[SevenNet-l3i5 (machine-learned potential)] NiCuSrP2 [I-4m2, no. 119]: elastic constant C44 = 55.54 GPa, Poisson's ratio (Hill average) = 0.281, longitudinal speed of sound in a polycrystal = 4.655 km/s, transverse speed of sound in a polycrystal = 2.567 km/s, elastic Debye temperature = 336.9 K